Computed values

α-cristobalite SiO2(101) with 4.9 single silanols per nm², etch step (*O)SiF3 + CHF3(g) → *OCHF2 + SiF4(g) (CHF3 breaking the last Si-O back bond; once the site has reacted with 2 HF), 1.63 nm² cell | transition-state theory on rev-vdW-DF2//r2SCAN+rVV10 (remark: r2SCAN+rVV10 missed its lab check on barriers) | log10 of the reaction rate per free site in s⁻¹ from the gas phase at 1 Torr and 25 °C: -37.2 | log10 of the reaction rate per free site in s⁻¹ from the gas phase at 1 Torr and 250 °C: -21.4 | log10 of the reaction rate per free site in s⁻¹ from the gas phase at 1 Torr and 600 °C: -12.7 | log10 of the elementary-step rate constant in s⁻¹ from the adsorbed state at T = 25 °C: -31.4 | log10 of the elementary-step rate constant in s⁻¹ from the adsorbed state at T = 250 °C: -13.7 | log10 of the elementary-step rate constant in s⁻¹ from the adsorbed state at T = 600 °C: -4.2
amorphous In-Ga-Zn oxide (In:Ga:Zn = 3:1:2), O atom (bonded to 3 In and 1 Zn at 1.97 to 2.35 Å), defect-free, quenched sample 5 | DFT-r2SCAN (remark: such values missed their lab check; a learned potential made the glass) | C_Q(¹⁷O): -1.30 MHz | electric field gradient asymmetry parameter: 0.08
gaseous GaCl2(NMe2), name: dichloro(dimethylamido)gallium | ωB97M-V//ωB97X-D3(BJ) | vertical ionization energy: 8.81 eV
reaction Mo(N(CH3)2)3(NH)* → Mo(HN(CH3)2)(N(CH3)2)2N* on Mo/N-terminated β-Mo2N(001) | harmonic transition-state theory on RPBE//rev-vdW-DF2 | log10 of the forward rate coefficient in s⁻¹ at 200 °C: -0.3 | log10 of the forward rate coefficient in s⁻¹ at 300 °C: 2.0 | log10 of the forward rate coefficient in s⁻¹ at 400 °C: 3.6 | log10(k_−1/s⁻¹), reverse step, T = 300 °C: 1.9
interstitial O near the interface of amorphous HfO2 on amorphous In3GaZn2O8, 5.9 Å into the amorphous HfO2 from interface 1, bonded to 2 Hf + 1 O at charge +2, bonded to 3 Hf at charge -2 | DFT-HSE06 (remark: one site in one model; this method missed its lab check) | isotropic 17O hyperfine splitting constant of the atom bearing the most spin density, in the +1 charge state: -67.3 MHz
4H-SiC in P63mc, interstitial Mo (Mo_i) diffusion, path: the lowest for long-range travel within one plane, charge +1 | DFT-HSE06 (remark: a rival form or path lies close; the supercell may bias an open shell's anisotropy; not checked against measurements) | slope of migration energy vs. tensile biaxial strain in the (001) plane: -19 meV/% | minimum strain derivative of the migration barrier over orientations, uniaxial stress along [100] (tensile strain positive): -68 meV/% | maximum strain derivative of the migration barrier over orientations, uniaxial stress along [100] (tensile strain positive): 54 meV/%
amorphous In-Ga mixed oxide with a molar In-to-Ga ratio of 1:2, In atom (bonded to 5 O at 2.07 to 2.21 Å), sample 2, generated by quenching, no defect introduced | HSE06 on r2SCAN geometries (remark: such values missed their lab check, which had only other elements; a learned potential made the glass) | ¹¹⁵In NQCC (C_Q): -196 MHz
gas-phase EI fragmentation SnH3Br + e⁻ → [SnH2Br]⁺ + H + 2e⁻ | r2SCAN-D4//ωB97X-D3(BJ) (remark: not checked against measurements) | thermochemical threshold at 0 K: 10.82 eV